Simulation summary

We ran r2SCAN+rVV10 on an Au<sub>i</sub> center in CdI2-type HfS<sub>2</sub> and found that its nearest-neighbour Au–S distance, charge state +3 is 2.44 angstrom, its nearest-neighbour Au–S distance, charge state +2 is 2.52 angstrom and its nearest-neighbour Au–S distance, charge state +1 is 2.61 angstrom.